Calculated properties

half-Heusler YNiBi (No. 216) by r2SCAN+rVV10 → density 8.95 g/cm³, energy above competing phases -6 meV/atom, cohesive energy 4.70 eV/atom
Eu4As2O (No. 139) by r²SCAN → largest atomic moment 6.82 μB, magnetisation 1.82 T, size of the spin polarisation at Fermi level 99 %, lead of parallel spins over the best other order 10 meV per magnetic atom